First-principles data

According to MACE-MPA-0 (machine-learned potential), Zr3PtNiAgAl3 (P-62c) has a bulk modulus of 133 GPa.

At the HSE12s level, Hf2Fe2RhPdAl2 (P-4m2) shows a calculated band gap of 0.00 eV.

At the MVS level, NbPt4Se10 (C2/m) shows a density of states within about 0.4 eV of the Fermi level of 0.331 states/eV per atom.

At the HISS level, MgLa3S (Pmmm) shows a density of states within about 0.2 eV of the Fermi level of 0.689 states/eV per atom, a shear modulus (Hill average) of 15.01 GPa, a Young's modulus (Hill average) of 39.30 GPa, a Poisson's ratio (Hill average) of 0.309, a longitudinal speed of sound in a polycrystal of 3.418 km/s and a transverse speed of sound in a polycrystal of 1.798 km/s.

At the DFT-PBEsol level, MnCoAl4O8 (F-43m) (remark: not the ground state) shows a shear modulus (Hill average) of 86.03 GPa, a Young's modulus (Hill average) of 225.7 GPa, an elastic constant C11 of 274.4 GPa, an elastic constant C12 of 162.6 GPa, an elastic constant C44 of 114.9 GPa and a largest spin moment on one atom of 4.028 μB.

According to DFT (r2SCAN), K4ThSe4 (C2/m) has a calculated band gap of 2.27 eV.

At the revTPSS level, Au3Sb (Pm-3m) shows a volume of 18.8 Å³/atom.

At the DFT-PBEsol level, Cr2Cu4Al5In3 (C2) shows a density of 6.119 g/cm³, a mean distance to the nearest neighbour of 2.552 Å, a lattice constant a of 6.065 Å, a lattice constant b of 12.39 Å, a lattice constant c of 6.050 Å and a β of the conventional cell of 90.69 °.

According to optB88-vdW, KLaSn2O6 (I-42m) has a calculated smallest direct gap of 1.520 eV.

At the DFT-PBEsol level, zinc polonide (ZnPo) (F-43m) shows a longitudinal speed of sound in a polycrystal of 3.031 km/s, a transverse speed of sound in a polycrystal of 1.593 km/s and an elastic Debye temperature of 168.9 K.

At the WC level, LaPt (P63/mmc) shows an elastic constant C13 of 68.88 GPa, an elastic constant C33 of 127.8 GPa, an elastic constant C44 of 28.04 GPa, a Poisson's ratio (Hill average) of 0.378, a longitudinal speed of sound in a polycrystal of 3.404 km/s and a transverse speed of sound in a polycrystal of 1.510 km/s.

According to HSE06+D3, C6H6N2O5 (P21/c) has a calculated smallest direct gap of 4.124 eV.

At the MS-B86bl level, HfPt2Se5Te (P3m1) (-1.5% biaxial strain in the (0001) plane) shows a density of states within about 0.2 eV of the Fermi level of 0.120 states/eV per atom.

According to PET-MAD-S 1.6 (machine-learned potential), ε-tantalum(III) nitride (P-62m) has a formation energy of -1.30 eV/atom. When TaN (B35 type, P6/mmm) is measured, the formation enthalpy is -59 kcal/mol (298 K).

According to TASK, Cs2LiAlH6 (Fm-3m) (on the lattice of Rb2LiAlH6) has a calculated smallest direct gap of 5.285 eV.

At the hybrid DFT (HSE06) level, Sc6GeTe3Se2 (C2/m) shows a volume of 22.8 Å³/atom.

At the DFT (r2SCAN) level, TaTiNbW4Cr (Cm) shows a volume of 15.8 Å³/atom.

According to DFT (r2SCAN), BaBiSe2F (P4/nmm) (+0.5% uniaxial strain along [110]) has a calculated smallest direct gap of 0.908 eV.

At the DFT (r2SCAN) level, V4CrS4 (I4/m) shows a volume of 13.8 Å³/atom.

According to TASK, elemental fluorine (F) (Fmmm) (remark: doubtful) has a hole mass (harmonic mean over directions) of 5.065 m_e.

According to DFT-PBEsol, Y3Ir (Cmcm) (at 6 GPa) has a volume of 23.8 Å³/atom.

According to DFT-PBEsol, CrBiTe2 (R-3m) has a lattice constant a of 3.745 Å, a lattice constant c of 27.82 Å, a density of 7.610 g/cm³, a mean distance to the nearest neighbour of 2.764 Å, a shortest distance from Bi to its first shell of neighbours of 3.105 Å and a longest distance from Bi to its first shell of neighbours of 3.105 Å.

At the hybrid DFT (HSE06) level, ZnBH5 (C2/c) (remark: doubtful) shows a hole mass (harmonic mean over directions) of 1.599 m_e.

At the DFT (r2SCAN) level, cadmium germanium diarsenide (CdGeAs2) (P-4m2) shows a formation energy of -0.08 eV/atom. As measured, CdGeAs2 (I-42d) has a formation enthalpy of -64.8 kJ/mol.